When GaInZnTeS3 in P1 is calculated with r2SCAN+rVV10, the band centre from the valence band top (filled shells, Ga 4s) is -7.49 eV, the electrons per atom (filled shells, Ga 4p) is 1.8, the electrons per atom (filled shells, Te 5s) is 1.7, the band centre from the valence band top (filled shells, Te 5s) is -10.35 eV, the electrons per atom (filled shells, Te 5p) is 4.4 and the band centre from the valence band top (filled shells, Te 5p) is -1.81 eV. We ran r2SCAN+rVV10 on CsTl2MgCl5 in Immm and found that its band centre from the valence band top (filled shells, Cl 3p) is -1.86 eV. When GdRbTeS in R3m is calculated with r2SCAN+rVV10, the band centre from the valence band top (filled shells, Te 5s) is -9.87 eV, the electrons per atom (filled shells, Te 5p) is 4.8, the band centre from the valence band top (filled shells, Te 5p) is -1.46 eV, the electrons per atom (filled shells, S 3p) is 4.9 and the band centre from the valence band top (filled shells, S 3p) is -2.53 eV. When Ga2InRbI8 in P-3 is calculated with r2SCAN+rVV10, the band centre from the valence band top (filled shells, Ga 4s) is -7.50 eV, the electrons per atom (filled shells, Ga 4p) is 1.8, the electrons per atom (filled shells, I 5p) is 5.2 and the band centre from the valence band top (filled shells, I 5p) is -2.06 eV. We ran r2SCAN+rVV10 on Rb3NaCe2Te6 in C2/m and found that its band centre from the valence band top (filled shells, Te 5s) is -9.41 eV, its electrons per atom (filled shells, Te 5p) is 4.7 and its band centre from the valence band top (filled shells, Te 5p) is -0.99 eV. When FeTeCl7 in P1 is calculated with r2SCAN+U+rVV10, the band centre from the valence band top (filled shells, Cl 3p) is -1.67 eV. When In4Ti3Br12 in Cm is calculated with r2SCAN+U+rVV10, the band centre from the valence band top (filled shells, Br 4p) is -3.15 eV. We ran r2SCAN+rVV10 on CeSe2I2 in C2/m and found that its band centre from the valence band top (filled shells, I 5p) is -1.78 eV. When CdTlKGeTe4 in I222 is calculated with r2SCAN+rVV10, the band centre from the valence band top (filled shells, Cd 4d) is -8.17 eV, the electrons per atom (filled shells, Ge 4s) is 1.4, the band centre from the valence band top (filled shells, Ge 4s) is -8.82 eV, the electrons per atom (filled shells, Ge 4p) is 2.5, the electrons per atom (filled shells, Te 5s) is 1.8 and the band centre from the valence band top (filled shells, Te 5s) is -10.33 eV. We ran r2SCAN+rVV10 on GaCs3As2 in P2_1/c and found that its band centre from the valence band top (filled shells, As 4s) is -9.52 eV, its electrons per atom (filled shells, As 4p) is 4.3 and its band centre from the valence band top (filled shells, As 4p) is -1.29 eV. When cubic perovskite PbRbCl3 in Pm-3m is calculated with r2SCAN+rVV10, the band centre from the valence band top (filled shells, Cl 3p) is -3.14 eV. When USrNa2Te4 in I-4m2 is calculated with r2SCAN+rVV10, the band centre from the valence band top (filled shells, Te 5p) is -1.64 eV. When RbTlCuI3 in Cmcm is calculated with r2SCAN+rVV10, the band centre from the valence band top (filled shells, Cu 3d) is -0.83 eV, the electrons per atom (filled shells, I 5p) is 5.5 and the band centre from the valence band top (filled shells, I 5p) is -2.33 eV. When PaCuCsTe3 in Cmcm is calculated with r2SCAN+rVV10, the band centre from the valence band top (filled shells, Pa 5f) is -0.73 eV, the electrons per atom (filled shells, Te 5s) is 1.7, the band centre from the valence band top (filled shells, Te 5s) is -11.24 eV, the electrons per atom (filled shells, Te 5p) is 4.6 and the band centre from the valence band top (filled shells, Te 5p) is -2.76 eV. We ran r2SCAN+rVV10 on SnBa3Cl8 in I4/mmm and found that its band centre from the valence band top (filled shells, Cl 3p) is -1.72 eV. When ZnErRbS3 in Cmcm is calculated with r2SCAN+rVV10, the band centre from the valence band top (filled shells, S 3p) is -1.78 eV.